DFT results

copper (Cu) (space group Fm-3m), copper self-interstitial (Cuᵢ), two Cu atoms sharing one Cu site, pair axis roughly ∥ ⟨100⟩ by DFT (r2SCAN) (remark: not checked against measurements) => defect formation energy, ΔEf 3.35 eV
a free-standing (100) film of 8 cation layers cut from tetragonal (P42/nmc) ZrO2, indexed on a 3.6 × 3.6 × 5.2 Å cell, with 1 × (O added as a peroxide) on each face per 37 Å² cell by one-shot HSE06 on r²SCAN+rVV10 orbitals and geometries (remark: this method missed its lab check; it may have no barrier to the lower form; only metastable; the k-mesh can miss a band edge) => ionisation potential from the bulk valence band maximum averaged over the two faces 7.67 eV
amorphous multicomponent oxide with In, Ga and Zn cations in a mole ratio of 2:3:1, O atom (bonded to 3 Ga and 1 Zn; 3.54 Å from the defect) at an O vacancy holding one H (charge +1; as H on metal; the missing O was bonded to 1 In and 2 Ga; nearest metals Ga at 1.7 Å, In at 2.0 Å, Ga at 2.8 Å, Ga at 2.9 Å and Ga at 3.3 Å) by HSE06 on r²SCAN geometries (remark: such values missed their lab check; a learned potential made the glass) => ¹⁷O C_Q -1.75 MHz
4H-silicon carbide (space group P6₃mc), nitrogen–fluorine defect pair (NC–FC), 4H polytype, charge +1, spin 1/2, on the hexagonal site of C and the quasi-cubic site of C, about C1 symmetry, nucleus: Si with 3 C at 1.86 to 1.90 Å, with the most spin by PBEsol on HSE06 geometries (remark: this charge is never the stable one; the isotropic part lacks core polarization) => Fermi-contact hyperfine coupling a for silicon-29 -316 MHz, anisotropic part b of the silicon-29 hyperfine interaction (where A∥ = a + 2b) -44.5 MHz
Mo(110)/BCC Ta(110) coincidence interface doped with S, A = 0.63 nm² per solute, coincidence lattice of 9:8 surface meshes, azimuthal rotation 19.5°, Ta strained by 1.1% and 1.1% by DFT (r2SCAN) (remark: not checked against measurements; an idealized interface, with no sites tried inside the Ta; an atom of the conductor has entered the other material) => lowest segregation energy, referenced to a substitutional site in bulk Mo (negative values favour segregation) -2.40 eV
tetragonal germanium dioxide by G0W0@PBEsol on r²SCAN+rVV10 geometries (remark: not checked against measurements) => calculated energy gap 4.25 eV [lab value: band gap = 4.68 eV (rutile)]
gas-phase reaction CO2 → CO + O by a collision-limit estimate on ωB97M(2)//PBE0-D3(BJ) with Lindemann falloff (remark: not checked against measurements; the products need a change of spin) => log k upper limit (base 10, k in s⁻¹) at 300 °C and 100 Pa N₂ -37.5
the gas-phase dissociative electron attachment e⁻ + SbF5 → SbF4 + F⁻ by CCSD(T)//ωB97X-D3(BJ) (remark: not checked against measurements) => thermochemical threshold at 0 K 1.18 eV
Si₀.₅Ge₀.₅(100) with OH on each dimer's Si and H on its Ge, on alternate sides of the row, with adsorbed N₂O, not dissociated, surface concentration 0.82E14 cm-2 by RPBE-D3//r²SCAN+rVV10 (remark: not checked against measurements; one random arrangement of the alloy; at best metastable, as a reacted form is lower in r2SCAN+rVV10) => binding energy to the surface (negative if bound) -0.22 eV
SiGe (F-43m) with Sb on 0.926% of the Si sites (2.2×10²⁰ cm⁻³), ordered alloy, periodic array of neutral dopants, at the undoped r2SCAN lattice by DFT (r2SCAN) (remark: not checked against measurements) => shift of the Fermi level relative to the conduction band edge due to spin-orbit coupling (rigid-band undoped host, same electron count) 0.001 eV
interstitial H in amorphous In-Ga oxide (In:Ga = 2:1), charge -1, with H bonded to In at 1.96 Å, In at 1.98 Å, In at 2.31 Å, and 2.47 Å from the nearest O by DFT (r2SCAN) (remark: a learned potential made the glass; this method's wavenumbers just missed their lab check) => highest harmonic vibrational frequency of H 1228 cm^-1, net atomic charge of H from Bader analysis -0.49 e
amorphous oxide of Ga and Zn in the atomic ratio 1:2, O atom (bonded to 4 Zn; 3.61 Å from the defect) at interstitial H (charge -1; as H on metal; nearest metals Ga at 1.5 Å, Zn at 2.2 Å, Zn at 2.3 Å, Zn at 2.9 Å and Zn at 3.4 Å) by HSE06 on r²SCAN geometries (remark: such values missed their lab check; a learned potential made the glass; usually not the lowest form at this charge) => ¹⁷O C_Q -2.17 MHz
gas-phase reaction PhEt → cyclo[C(CHCH3)CHCHCHCHCH] + H, PhEt: ethylbenzene by ωB97M-V//PBE0-D3(BJ) (remark: not checked against measurements) => reaction enthalpy ΔrH at T = 298 K 365.8 kJ/mol
germanium-I, vacancy–aluminum defect pair (VGe–AlGe), using measured cell parameters, net charge -3 by DFT (r2SCAN) (remark: such values missed their lab check; one k-point can split like atoms by about 0.3 eV) => initial-state Ge 2p core-level shift (CLS) in binding energy vs. pristine bulk, mean over 6 atoms 2.7 Å from the defect centre -0.88 eV, initial-state Ge 2p core-level shift (CLS) in binding energy vs. pristine bulk, mean over 5 atoms 4.2 Å from the defect centre -0.74 eV, initial-state Ge 2p core-level shift (CLS) in binding energy vs. pristine bulk, mean over 6 atoms 4.8 Å from the defect centre -0.41 eV
Hf₀.₅Zr₀.₅O₂ (polar orthorhombic, Pca2_1) with Y on 6.25% of cation sites and O-site vacancies of which 1.56% of O sites are compensating and 3.12% uncompensated, mechanically free, single Hf₁₅Zr₁₅Y₂O₆₁ SQS, monodomain, long axis as 1, polarization as 3, sign of P taken from the fluorite reference by hybrid DFT (HSE06) (remark: not checked against measurements) => piezoelectric coefficient e33 -1.36 C/m2, piezoelectric coefficient e31 -1.36 C/m2, piezoelectric coefficient e32 -1.34 C/m2, piezoelectric coefficient e15 -0.24 C/m2, piezoelectric coefficient e24 0.53 C/m2
InGaZnO₄ in a low-density amorphous state at 5.24 g/cm³, Ga atom (bonded to 4 O; 2.84 Å from the defect) at an O vacancy (charge +2; the missing O was bonded to 1 In, 1 Ga and 1 Zn; nearest metals In at 2.5 Å, Zn at 2.7 Å, Ga at 2.8 Å, Zn at 3.0 Å and In at 3.1 Å) by LAK on r²SCAN geometries (remark: such values missed their lab check; a learned potential made the glass) => C_Q(⁷¹Ga) 24.9 MHz
the aqueous cleavage of the Si-N bond of Si(NH2)2-NH in the ring Si(NH2)2NH(SiH2NH)3 (a cluster model of silicon nitride) by HF, 3 further explicit waters, etchant at 1 mol/L, associative path by LC-ωPBE-D3(BJ)/SMD//B3LYP-D4 (remark: this method missed its lab check) => free energy of the product complex with respect to the isolated reactants at 25 °C -65.8 kJ/mol
initially bare RuAl(110), after adsorbing 1.0 I per nm², removal of one surface atom as Ru(g), 1.00 nm² cell by rev-vdW-DF2//r²SCAN+rVV10 (remark: not checked against measurements; an upper bound; its electronic state is in doubt; r2SCAN+rVV10's magnetism here may be an artefact) => E_removal (easiest site found, any ligands from the surface) 7.82 eV
bare Rh(111), C atom (bonded to 3 H and Si; one of 2 alike) of intact adsorbed SiMe2(NMe2)2, coverage 1.01 per nm² by RPBE ΔSCF on r²SCAN+rVV10 geometries (remark: not checked against measurements; the hole is probably overscreened in this small cell) => ΔBE(C 1s) vs. C bonded to 3 H and Si in Me2Si(NMe2)2(g) after adding Φ of the adsorbate-free surface -0.12 eV
the second transition state in the aqueous cleavage of the Si-Si bond of SiHF2-SiH3 (a cluster model of silicon) by water, 3 further explicit waters, in pure water, associative path; at this point: Si-Si breaks and 3 H transfers by B3LYP-D4/C-PCM => Si(central)–Si(leaving) bond length 3.105 Å, abs(ν_imag) 100 cm^-1
the aqueous cleavage of the Si-O bond of Si(OH)3-OB(OH)3⁻ (a cluster model of borosilicate glass) by F⁻, 3 further explicit waters, etchant at 1 mol/L, associative path by ωB97M-V/C-PCM//B3LYP-D4 (remark: this method missed its lab check; in ωB97M-V/SMD it lies below a neighboring minimum, so is no barrier from that side; continuum solvation is poor at so high a charge) => ΔG‡(TS2, H transfer) measured from the separated reactants at 25 °C 61.0 kJ/mol
NH3 adsorbed on GaN(0001), with NH2 on three in four of the top Ga atoms and NH3 on the rest, not dissociated, surface concentration 0.95E14 cm-2 by r²SCAN+rVV10 (remark: the slab has an unscreened polarization field) => net Bader charge of the adsorbate 0.03 e, vacuum energy level shift on adsorption -0.59 eV
polar orthorhombic (Pca21) HfO2 with Sc on 12.5% of the cation sites and F on 6.25% of the anion sites, stress-free, one quasi-random Hf28Sc4O60F4 cell, single domain, axis 1 the long one and 3 along the polarization as counted from fluorite by DFT (PBEsol) (remark: not checked against measurements) => piezoelectric charge coefficient (d33) -1.5 pm/V, piezoelectric charge coefficient (d31) -2.7 pm/V, piezoelectric charge coefficient (d32) -2.0 pm/V, piezoelectric charge coefficient (d15) -3.1 pm/V, piezoelectric charge coefficient (d24) 6.4 pm/V, clamped-film piezoelectric coefficient d33,f along c -2.98 pm/V
SiH(CH₃)₃ on Ru(0001) with 11.8 preadsorbed Si atoms per nm², lateral cell area: 1.02 nm² by rev-vdW-DF2 (remark: this method missed its lab check on clean surfaces; the surface itself rearranges; the layer rearranges into a lower form than its reference) => ΔE_ads (negative for stable adsorption) -0.52 eV